Simulation summary

Formula  Space group  Method  Average volume per atom [A^3/atom]
Hf3Ta2CrN6  P3m1  PBEsol  10.6